SnTiZrO6 (P42nm) by r²SCAN => energy offset between the first and second valence bands 0.30 eV
C10H16FeN6O2 (Cc) by r2SCAN+rVV10 => energy offset between the first and second valence bands 0.00 eV
C13H14N6O6 (P-1) by r2SCAN+rVV10 => energy offset between the first and second valence bands 0.00 eV
Al5KS8 (C2/m) by r²SCAN => energy offset between the first and second valence bands 0.00 eV
Al5Lu3O12 garnet by r²SCAN => energy offset between the first and second valence bands 0.00 eV
Cu2ZnO4 (I41/a) by r²SCAN => energy offset between the first and second valence bands 0.00 eV
Rb2TiP2O8 (P-3) by r²SCAN => energy offset between the first and second valence bands 0.00 eV
C14H24Br3CoN4 (P-1) by r2SCAN+rVV10 => energy offset between the first and second valence bands 0.08 eV